Computed values

r2SCAN+rVV10 predicts that Na4Sn3GeP4 [R3m] has a heat of formation of -0.35 eV per atom.
r2SCAN predicts that Sr2HfO4 [Pbca] has a magnetic moment of 0.00 μB per atom.